non-crystalline InGaZnO$_4$, Zn atom (bonded to 5 O; to 4 O without the defect; 3.74 Å from the defect) at an O vacancy (charge +2; the missing O was bonded to 1 In and 2 Ga; nearest metals Ga at 1.9 Å, Ga at 2.2 Å, In at 2.3 Å, Zn at 2.8 Å and Zn at 2.9 Å); DFT-r2SCAN (remark: not checked against measurements; a learned potential made the glass; without the cell's charged background, about 0.2 eV higher per unit of positive charge; with the core hole its sign may differ); initial-state contribution to the Zn 1s binding energy shift from the average over Zn atoms in the defect-free film: 0.03 eV; ΔE$_B$(Zn 1s, initial state) with respect to the same site in the defect-free cell: -0.35 eV